Simulation summary

Q: What does r2SCAN+U give for ZnIn2VO6 (P1, triclinic)?
A: The modulus of rigidity (G) is 61.7 GPa, the elastic modulus is 160 GPa, the Poisson ratio (ν) is 0.30, the mass per unit volume is 6.38 g/cm^3, the bulk modulus is 120 GPa and the elastic anisotropy (universal index) is 0.98.

Task: estimate the r2SCAN result for Y3Ga4Ge2 (C2/m, monoclinic).
Answer: ⟨V_Bader⟩(Y) 16.7 Å3, ⟨V_Bader⟩(Ga) 21.6 Å3 and ⟨V_Bader⟩(Ge) 25.2 Å3

Task: estimate the r2SCAN result for Sc5Al3C4 (P4/mbm, tetragonal).
Answer: mean Bader charge on scandium atoms 1.64 e, mean Bader charge on aluminum atoms 0.73 e and mean Bader charge on carbon atoms -2.59 e

Task: estimate the r2SCAN result for WFe22B6 (F-43m, cubic).
Answer: 5d orbital population per W atom (occupied states) 5.0, centroid of the occupied W 5d PDOS (EF = 0) -3.26 eV, 3d orbital population per Fe atom (occupied states) 6.7, centroid of the occupied Fe 3d PDOS (EF = 0) -2.80 eV, 2p orbital population per B atom (occupied states) 2.9 and centroid of the occupied B 2p PDOS (EF = 0) -4.41 eV